| Crystal | System | Method | Remark | Core-level Zn 2p binding-energy shift (relative to its element's mean in the defect-free film) [eV] |
|---|---|---|---|---|
| low-density a-InGaZnO4 model with ρ = 5.24 g·cm⁻³ | Zn atom (with a share of the trapped electrons; neighbours O at 2.03, 2.13 and 2.15 Å; nearest metal Ga at 2.51 Å; 1.64 Å from the defect) at an O vacancy holding one H (charge -1; as H on metal; the missing O was bonded to 1 Ga and 2 Zn; nearest metals Zn at 1.6 Å, Ga at 1.7 Å, Zn at 2.1 Å, Zn at 2.8 Å and Zn at 3.7 Å) | HSE06 ΔSCF on r²SCAN geometries | not checked against measurements; a learned potential made the glass; it may ionize in a larger cell; metals trap two of the electrons, and in HSE06 such forms are almost never as stable as charge +1; without the cell's charged background, about 0.2 eV higher per unit of positive charge | -0.10 |